| formula | functional | remark | result |
|---|---|---|---|
| reaction Al(CH3)2(Cp)* → Al(CH3)(Cp)* + CH3* on Al-terminated RuAl(100) | rev-vdW-DF2 | - | Al-C bond length in the transition state (breaking bond) 3.65 Å; magnitude of the imaginary frequency at the transition state in the rigid-slab approximation 242 cm^-1; Bader charge on the adsorbate in the transition state (net) -1.83 e; ZPE difference between transition state and initial state -0.04 eV |
| Al(CH₃)₃Br dissociation into Al(CH₃)₂Br and CH₃ on the Al-terminated (110) surface of γ-TiAl | rev-vdW-DF2 | - | Al-C bond length in the transition state (breaking bond) 3.11 Å; magnitude of the imaginary frequency at the transition state in the rigid-slab approximation 22 cm^-1; Bader charge on the adsorbate in the transition state (net) -0.95 e; ZPE difference between transition state and initial state -0.02 eV |
| elementary step Al(C₂H₅)₃Br* → Al(C₂H₅)₂Br* + C₂H₅* on Al₃Sc(111) with mixed Al/Sc termination | rev-vdW-DF2 | DFT didn't follow the whole path | Al-C bond length in the transition state (breaking bond) 2.19 Å; magnitude of the imaginary frequency at the transition state in the rigid-slab approximation 291 cm^-1; Bader charge on the adsorbate in the transition state (net) -0.75 e; ZPE difference between transition state and initial state -0.02 eV |
| Al(CH₃CH(CH₂)CH₃)Cl₂* → AlCl₂* + CH₃CH(CH₂)CH₃* over the Al/Ni-terminated NiAl (110) surface | rev-vdW-DF2 | - | Al-C bond length in the transition state (breaking bond) 2.87 Å; magnitude of the imaginary frequency at the transition state in the rigid-slab approximation 65 cm^-1; Bader charge on the adsorbate in the transition state (net) -0.29 e; ZPE difference between transition state and initial state -0.02 eV |
| elementary step Al(CH₃)₂* → Al(CH₃)* + CH₃* on RhAl(110) with mixed Al/Rh termination | rev-vdW-DF2 | - | Al-C bond length in the transition state (breaking bond) 2.70 Å; magnitude of the imaginary frequency at the transition state in the rigid-slab approximation 120 cm^-1; Bader charge on the adsorbate in the transition state (net) 0.43 e; ZPE difference between transition state and initial state -0.03 eV |
| fragmentation of surface-bound Al(CH₃CH(CH₂)CH₃)Br into AlBr and CH₃CH(CH₂)CH₃ adsorbates on the aluminum-terminated (110) facet of Al₃Ta | rev-vdW-DF2 | - | Al-C bond length in the transition state (breaking bond) 2.42 Å; magnitude of the imaginary frequency at the transition state in the rigid-slab approximation 57 cm^-1; Bader charge on the adsorbate in the transition state (net) -0.78 e; ZPE difference between transition state and initial state -0.02 eV |
| reaction Al(CH3)* + H* → Al* + CH4* on Al-terminated θ-CuAl2(001) | rev-vdW-DF2 | - | Al-C bond length in the transition state (breaking bond) 2.23 Å; carbon-hydrogen distance in the activated complex (bond being formed) 1.48 Å; magnitude of the imaginary frequency at the transition state in the rigid-slab approximation 1274 cm^-1; Bader charge on the adsorbate in the transition state (net) -0.24 e; ZPE difference between transition state and initial state -0.01 eV |
| the reaction Al(N(CH3)2)2(CH3)* → Al(N(CH3)2)2* + CH3* on Al-terminated Al3Ti(110) | rev-vdW-DF2 | - | Al-C bond length in the transition state (breaking bond) 3.92 Å; magnitude of the imaginary frequency at the transition state in the rigid-slab approximation 80 cm^-1; Bader charge on the adsorbate in the transition state (net) -1.56 e; ZPE difference between transition state and initial state -0.07 eV |
| elementary step Al(CH₂CHCH₂)(C₂H₅)* → Al(CH₂CHCH₂)* + C₂H₅* on IrAl(110) with mixed Al/Ir termination | rev-vdW-DF2 | - | Al-C bond length in the transition state (breaking bond) 2.95 Å; magnitude of the imaginary frequency at the transition state in the rigid-slab approximation 36 cm^-1; Bader charge on the adsorbate in the transition state (net) 0.64 e; ZPE difference between transition state and initial state -0.02 eV |
| decomposition of adsorbed Al(CH₃)F₂ to adsorbed AlF₂ and adsorbed CH₃ on the Mo(321) surface | rev-vdW-DF2 | - | Al-C bond length in the transition state (breaking bond) 2.35 Å; magnitude of the imaginary frequency at the transition state in the rigid-slab approximation 126 cm^-1; Bader charge on the adsorbate in the transition state (net) -0.45 e; ZPE difference between transition state and initial state -0.04 eV |